First-principles data

| Formula | System | Theory | Remark | Average initial-state O 1s BE shift vs. the same atoms in the defect-free cell [eV] |
|---|---|---|---|---|
| a-InGaZnO₄ (low density, 5.24 g/cc) | 12 O atoms (those within 4 Å of the defect) at interstitial H (charge -1; as H on metal; nearest metals Zn at 1.8 Å, In at 1.9 Å, Zn at 2.7 Å, Ga at 2.7 Å and In at 2.8 Å) | r²SCAN | not checked against measurements; a learned potential made the glass; usually not the lowest form at this charge; includes a lasting rearrangement of the glass; without the cell's charged background, about 0.2 eV higher per unit of positive charge | -0.10 |